DFT results

Al₄Ga₂PdLa [#123], Cu_Pd, 1 out of 4 | r2SCAN meta-GGA | substitutional energy: 1.79 eV
V₂Nb₅CN₆ [#156] | MACE-MPA-0 (machine-learned potential) | bulk elastic modulus: 322 GPa